Calculated properties

* TaAgF9 (space group P1): r2SCAN+rVV10 (remark: the magnetic order is undecided) largest site-resolved magnetic moment 0.52 Bohr magnetons, saturation magnetization 0.08 T, energy gain of the FM state over the most stable alternative spin configuration 0.0 meV per magnetic atom
* Cr2Sr3O8 (space group R-3m): PBE formation energy -2.50 eV atom⁻¹